Computed values

When the neutral Co_P defect (next to 3 Co and 2 Ni) in monoclinic Co3Ni3P2As4 (space group Cm, no. 8) (24-atom supercell, referenced to the pure elements) is calculated with MACE-MPA-0 (machine-learned potential), the formation energy is 1.8 eV.
When the neutral V_O defect in rhombohedral alumina (space group R-3, no. 148) (40-atom supercell, O-rich conditions) is calculated with r²SCAN+rVV10 (remark: doubtful: it includes the strain energy of another functional's geometry), the formation energy is 7.5 eV.